With r2SCAN+rVV10, we obtain for a surface Ir atom (bonded to O and 9 Ir, and to C of the adsorbate; 1.1 Å below the adsorbate-free surface's top heavy atom; one of 2 alike) beside intact adsorbed CH2 on Ir(111), with a quarter layer of O in fcc hollows (2×2) (coverage 0.98 per nm²) (remark: partly dissociated, with a bond stretched by over 18%; at best metastable, as a reacted form is lower) a bond length Ir-O of 2.06 Å, a shortest bond length Ir-Ir of 2.64 Å, a longest bond length Ir-Ir of 2.87 Å and a bond length Ir-C (to the adsorbate) of 2.01 Å.